crystal; space group; functional; remark; energy of mixing from S and Te in the P3121 structure [meV/atom]
monoclinic TeS2; C2, #5; PBE+D3(BJ); doubtful: the cell and its end members may not have kept one structure; 24.58